Calculated properties

5-layer stack of BN in Ab Bc Ca Ab Ba stacking, sites labeled bottom to top, uppercase for anions and lowercase for cations by LDA (remark: not checked against measurements; the LDA lacks long-range dispersion) -> binding energy per interface between layers 10.19 meV/Å^2
5-layer stack of WSe2 in AbA CaC BcB CbC BaB stacking, sites labeled bottom to top, uppercase for anions and lowercase for cations by r2SCAN+rVV10 (remark: not checked against measurements) -> binding energy per interface between layers 22.04 meV/Å^2, potential step ΔV (upper minus lower vacuum) 48.9 mV, 2D electric polarization along the upward surface normal 0.433 pC/m
4-layer stack of InSe in AbbA CaaC AccA CaaC stacking, sites labeled bottom to top, uppercase for anions and lowercase for cations by LDA (remark: not checked against measurements; the LDA lacks long-range dispersion) -> binding energy per interface between layers 9.94 meV/Å^2
antiparallel bilayer of WS2 sliding from AbA BaB to AbA CbC stacking, sites labeled bottom to top, uppercase for anions and lowercase for cations by rev-vdW-DF2 (remark: not checked against measurements; sensitive to the choice of valence shells) -> AbA BaB interlayer binding energy 22.59 meV/Å^2, barrier to in-plane interlayer translation out of AbA BaB stacking 23.84 meV per unit cell, activation energy per unit area for sliding away from the AbA BaB registry 2.739 meV/Å^2, activation energy for interlayer sliding from AbA CbC stacking 4.77 meV per unit cell, maximum interlayer shear stress τ_max (from AbA BaB stacking) 605 MPa
bilayer MoS2 (0° twist, sliding from AbA BcB to AbA CaC), +1% equibiaxial strain, bottom-up stacking notation, uppercase anions by LDA (remark: not checked against measurements; the LDA lacks long-range dispersion) -> interlayer cohesive energy 13.00 meV/Å^2